Within r2SCAN meta-GGA, NiAlGe (F-43m) is found to have a dω/dP of the highest-frequency Γ-point mode of 4.18 cm⁻¹ per GPa, a −∂ln ω/∂ln V of the highest-frequency phonon at Γ of 1.94, a pressure-induced shift rate of the highest-frequency Raman peak of 4.18 cm⁻¹ per GPa, a min. mode Gruneisen parameter at Γ (wavenumbers over 50 cm⁻¹) of 1.94, a bulk modulus K under hydrostatic loading of 137 GPa and a highest Γ-point phonon frequency without LO–TO splitting of 294 cm-1. Within r2SCAN meta-GGA, TiNb3O6 (P6322) is found to have an atomic volume of 11.6 Å3/atom. Pb2Sn2Sr (Cmcm) (spin-orbit: if heavy) was studied in Eliashberg theory (on r²SCAN's linear response, with PBEsol's spin-orbit correction), where its intrinsic coherence length ξ_0 (r²SCAN, SOC-corrected where applicable) equals 108 nm, its relative spread of the superconducting gap over the Fermi surface (r2SCAN, with any SOC correction) equals 14 % and its electron–phonon coupling constant times mean square phonon energy (r2SCAN, including any spin–orbit correction) equals 52 meV². Within r2SCAN meta-GGA, B4HfTi (P6/mmm) is found to have a phonon-limited resistivity along the most conductive direction at 300 K of 5.88 μΩ cm, a resistivity anisotropy ρ_max/ρ_min of 1.41, a ρ_ph(77 K) from Ziman's formula with r2SCAN of 0.33 μΩ cm, a r2SCAN phonon-limited TCR at 300 K of 0.531 % per K, an electron transport lifetime τ_tr at 300 K (Drude model, r2SCAN) of 44.9 fs and a ħω_p (r²SCAN) of 4.09 eV. BeIn6As4Se4 (P-42m) was studied in r²SCAN+rVV10, where its magnetization M equals 0.00 μ_B/atom. β-cadmium diphosphide (P4_32_12) was studied in r2SCAN meta-GGA, where its ρ equals 4.13 g/cm3, its energy relative to competing phases equals -46 meV/atom and its crystal binding energy relative to isolated atoms equals 2.82 eV per atom. Experimentally, CdP2 (tetragonal) has a density of 4.19 g/cm³. LaPtTe (Pnma) was studied in r2SCAN meta-GGA, where its magnetization M equals 0.00 μ_B/atom. Within r²SCAN+rVV10, ZnIn2GeN4 (I-42m) is found to have an atomic volume of 13.3 Å3/atom.